DFT results

PBEsol gives Sr2FeO2F2 (space group I4/mmm) an electronic density of states near the Fermi level (within about 0.2 eV) of 0.328 states/eV per atom, a spin polarization near the Fermi level of -72.94 %, a VRH shear modulus G of 52.20 GPa, an aggregate Young's modulus Y (VRH) of 132.6 GPa, a C11 of 172.8 GPa and a C12 of 76.13 GPa.

HSE12 predicts that hexagonal Pd2Ge (space group P-62m, no. 189) has an electronic density of states near the Fermi level (within about 0.2 eV) of 0.173 states/eV per atom.